Calculations on the band of the bend of OH bonded to Si (mixed with the Si-O stretch of OH bonded to Si; the higher in wavenumber of 2 such; one mode per cell) at the reacting site after the step Hf-O-H* + SiCl4 → Hf-O-SiCl3* + HCl (earlier: HfCl4 binds at O-H and loses Cl as HCl, then H2O replaces the grafted group's Cl with OH, releasing HCl (three times)) on hydroxylated (101) face of α-cristobalite SiO2 with 4.9 OH nm⁻² present as single silanols (1.6 nm² cell) with r2SCAN+rVV10 (remark: the product may have lower forms) yield a participation of the named motion in the band of 71 %.
Calculations on the F dopant at the O site of amorphous Ga-Zn-O with cation ratio Ga:Zn = 1:1 (at an O site originally bonded to Ga at 1.80 Å, Ga at 1.83 Å, Zn at 1.95 Å) with HSE06 (remark: a learned potential made the glass; not checked against measurements; one site in one model) yield a Fermi level, counted upwards from the conduction band minimum, at which the ion takes two electrons and parts into a neutral O vacancy and a distant ion (charge +1) of 0.10 eV.
Calculations on fcc Ag symmetric tilt Σ5 (210)/[001] GB with N solute (most stable site, one solute atom per 0.75 nm²) with r2SCAN yield a nearest Ag neighbor distance of the N solute of 2.21 Å, a Bader charge of solute N of -1.01 e and a Voronoi cell volume of the N solute of 12.1 Å^3.
Calculations on interstitial F near the interface of amorphous Al2O3 on amorphous InGaZn4O7 (5.3 Å into the amorphous Al2O3 from interface 1, bonded to 2 Al at charge +1, bonded to 1 Al at charge -1) with HSE06 (remark: one site in one model) yield a net spin moment, q = 0 of 1 Bohr magnetons, a nearest-neighbor distance of the F atom, to Al, charge state 0 of 1.797 Å, an IAO charge of the F atom, charge state 0 of -0.48 e and a peak single-atom spin from Hirshfeld population analysis, on O, in the 0 charge state of 0.72 Bohr magnetons.